Simulation summary

BiPb3Pt (space group No. 136), relaxed using the r2SCAN functional
functional: DFT-HSE06
remark: without dispersion, so weakly bound layers or chains may lie too far apart
mean Fermi velocity: 7.44 ×10⁵ m/s

hexagonal ReB2, relaxed using the r2SCAN functional
functional: r2SCAN + SOC
mean Fermi velocity: 8.46 ×10⁵ m/s

D022 TaAl3 (space group No. 139), relaxed using the r2SCAN functional
functional: DFT-r2SCAN
mean Fermi velocity: 4.57 ×10⁵ m/s

AlY2 (space group No. 62), r2SCAN-optimized geometry with lattice parameters b < a < c
functional: r2SCAN + SOC
mean Fermi velocity: 2.80 ×10⁵ m/s

In2IrBa (space group No. 63), relaxed using the r2SCAN functional, a the shortest axis and b the longest
functional: r2SCAN + SOC
mean Fermi velocity: 5.01 ×10⁵ m/s

In2PdCa (space group No. 63), relaxed using the r2SCAN functional, a the shortest axis and b the longest
functional: DFT-HSE06
mean Fermi velocity: 8.41 ×10⁵ m/s

Pb2Pd3As (space group No. 36), DFT structure at the r2SCAN level, a axis longest and c shortest
functional: DFT-r2SCAN
mean Fermi velocity: 6.21 ×10⁵ m/s

La2PI2 (space group No. 164), relaxed using the r2SCAN functional
functional: DFT-HSE06
remark: without dispersion, so weakly bound layers or chains may lie too far apart
mean Fermi velocity: 6.36 ×10⁵ m/s

PdP3 (space group No. 204), relaxed using the r2SCAN functional
functional: DFT-PBEsol
mean Fermi velocity: 3.07 ×10⁵ m/s

AuHf (space group No. 129), relaxed using the r2SCAN functional
functional: DFT-r2SCAN
mean Fermi velocity: 6.03 ×10⁵ m/s

Hf3Te2 (space group No. 139), relaxed using the r2SCAN functional
functional: DFT-r2SCAN
remark: without dispersion, so weakly bound layers or chains may lie too far apart
mean Fermi velocity: 5.06 ×10⁵ m/s

A15 HgZr3, relaxed using the r2SCAN functional
functional: DFT-PBEsol
mean Fermi velocity: 4.17 ×10⁵ m/s

CuHf4Si4 (space group No. 12), r²SCAN geometry, b < c < a setting
functional: DFT-PBEsol
mean Fermi velocity: 4.51 ×10⁵ m/s

tetragonal Mo5Si3 (space group I4/mcm), r2SCAN structure
functional: DFT-HSE06
mean Fermi velocity: 4.55 ×10⁵ m/s

BiCu (space group No. 51), r2SCAN-optimized geometry with lattice parameters b < a < c
functional: LAK
remark: without dispersion, so weakly bound layers or chains may lie too far apart
mean Fermi velocity: 9.32 ×10⁵ m/s

Rh3YC (space group No. 221), relaxed using the r2SCAN functional
functional: DFT-PBEsol
mean Fermi velocity: 5.36 ×10⁵ m/s

ZrCuSiAs (space group P4/nmm), r2SCAN structure
functional: r2SCAN + SOC
mean Fermi velocity: 6.99 ×10⁵ m/s

Os3Ca2B5 (space group No. 5), r²SCAN geometry, b < c < a setting
functional: DFT-HSE06
mean Fermi velocity: 4.07 ×10⁵ m/s

Zn2CaGe2 (space group No. 139), relaxed using the r2SCAN functional
functional: DFT-r2SCAN
mean Fermi velocity: 7.90 ×10⁵ m/s

La3B2N4 (space group No. 71), r2SCAN-optimized geometry with lattice parameters a < b < c
functional: DFT-r2SCAN
mean Fermi velocity: 5.52 ×10⁵ m/s

orthorhombic Cu2GeSe3, relaxed using the r2SCAN functional, a the shortest axis and b the longest
functional: LAK
remark: its Fermi surface is small, so slight doping could change this greatly; it has a gap, or nearly one, in some functional, so may be no metal
mean Fermi velocity: 3.17 ×10⁵ m/s

PdZrGe (space group No. 62), r2SCAN-optimized geometry with lattice parameters b < a < c
functional: r2SCAN + SOC
remark: its Fermi surface is small, so slight doping could change this greatly
mean Fermi velocity: 3.20 ×10⁵ m/s

ScBe5 (space group P6/mmm), r2SCAN structure
functional: DFT-PBEsol
mean Fermi velocity: 6.27 ×10⁵ m/s

Ga8Ir3Lu3 (space group No. 71), r2SCAN-optimized geometry with lattice parameters a < b < c
functional: DFT-PBEsol
mean Fermi velocity: 4.08 ×10⁵ m/s

CoMo2B2 (space group No. 71), r2SCAN-optimized geometry with lattice parameters a < b < c
functional: DFT-r2SCAN
mean Fermi velocity: 3.84 ×10⁵ m/s

NiP3 (space group Im-3), r2SCAN structure
functional: DFT-HSE06
mean Fermi velocity: 3.80 ×10⁵ m/s

TlTe (space group No. 140), relaxed using the r2SCAN functional
functional: DFT-HSE06
remark: without dispersion, so weakly bound layers or chains may lie too far apart
mean Fermi velocity: 6.07 ×10⁵ m/s

NiYSi3 (space group No. 65), relaxed using the r2SCAN functional, a the shortest axis and b the longest
functional: DFT-r2SCAN
mean Fermi velocity: 7.26 ×10⁵ m/s

SrAg2 (space group Imma), r2SCAN structure, axes a < b < c
functional: r2SCAN + SOC
mean Fermi velocity: 7.81 ×10⁵ m/s

Al3Ni2La (space group No. 63), DFT structure at the r2SCAN level, a axis longest and c shortest
functional: r2SCAN + SOC
mean Fermi velocity: 4.33 ×10⁵ m/s

vasilite (Pd16S7), relaxed using the r2SCAN functional
functional: DFT-PBEsol
mean Fermi velocity: 1.91 ×10⁵ m/s

Al3Hf3C5 (space group No. 194), relaxed using the r2SCAN functional
functional: r2SCAN + SOC
mean Fermi velocity: 8.86 ×10⁵ m/s